Computed values

HISS gives an O vacancy with added 2 H near the interface of amorphous Al2O3 on SnO(001) (2.7 Å into the SnO from interface 1) (remark: one site in one model; one charge is only metastable; the passivant doesn't stay bonded at the defect; includes a wider rearrangement of the stack; the same calculation in HSE06 missed its lab check) a thermodynamic charge transition level ε(+4/+3) referenced to the SnO valence band maximum of -0.24 eV, a thermodynamic charge transition level ε(+2/+1) referenced to the SnO valence band maximum of 0.95 eV and a thermodynamic charge transition level ε(+1/0) referenced to the SnO valence band maximum of 1.43 eV.